First-principles data

| compound | space group | theory | result |
|---|---|---|---|
| Sr₃TcO₆ (strontium technetium oxide) | P2₁/c | r2SCAN | saturation magnetic polarisation Js 0.080 T; spin polarization at the Fermi level 100 % |
| Sr₃In₂Ge₃O₁₂ | Ia-3d | r2SCAN | ratio of bulk modulus to shear modulus 2.06; speed of sound (longitudinal) 6.10 km/s; shear wave velocity 3.31 km/s; mean acoustic wave velocity 3.69 km/s; Debye temperature 463 K; minimum lattice contribution to the thermal conductivity 1.3 W/m·K |
| CsLiFeCl₄ (cesium lithium iron chloride) | P-1 | HSE06 | max. abs. magnetic moment per Fe atom (within atomic spheres) 3.56 μ_B |
| Na₂LaBiS₄ (sodium lanthanum bismuth sulfide) | P2/m | r2SCAN+rVV10 | hole effective mass at 12° from the c axis 0.30 m0; hole effective mass at 12° from the normal to the bc plane 1.2 m0; hole mass along the b-axis 1.8 m0 |
| MgTi₂O₄ (magnesium titanium oxide) | P1 | r2SCAN+U | nearest-neighbour Ti–O distance 1.84 Å; nearest-neighbour Mg–O distance 1.96 Å |
| TaW2Mo | Imm2 | r2SCAN | Ta 5d electron count per atom (filled states) 4.0; occupied Ta 5d band center relative to the Fermi level -2.51 eV; W 5d electron count per atom (filled states) 4.9; occupied W 5d band center relative to the Fermi level -2.63 eV; Mo 4d electron count per atom (filled states) 5.2; occupied Mo 4d band center relative to the Fermi level -2.62 eV |
| Tl3Mn2NpSe6 | C2/m | r2SCAN+rVV10 | saturation magnetic polarisation Js 0.45 T; spin polarization at the Fermi level 97 % |
| Na₂Al₂Si₃O₁₀·2H₂O | Fdd2 | r2SCAN with spin–orbit coupling | valence-band spin-splitting energy 0.00 meV; conduction-electron spin splitting 0.00 meV |